{"compound": "Er2Zn(SO4)2(TeO3)2", "space_group": "P-1", "method": "r²SCAN", "n(Er 5d) per atom summed over filled states": 1.1, "mean energy of the filled erbium 5d states measured from the valence band edge [eV]": -3.64, "n(Zn 3d) per atom summed over filled states": 9.9, "mean energy of the filled zinc 3d states measured from the valence band edge [eV]": -3.97, "n(Te 5s) per atom summed over filled states": 1.3, "mean energy of the filled tellurium 5s states measured from the valence band edge [eV]": -7.78}
{"compound": "Pa3Sb4", "space_group": "I-43d", "method": "r²SCAN+rVV10", "n(Pa 6d) per atom summed over filled states": 3.0, "n(Pa 5f) per atom summed over filled states": 1.7, "mean energy of the filled protactinium 5f states measured from the Fermi level [eV]": -0.90, "n(Sb 5s) per atom summed over filled states": 1.4, "mean energy of the filled antimony 5s states measured from the Fermi level [eV]": -9.50, "n(Sb 5p) per atom summed over filled states": 3.2}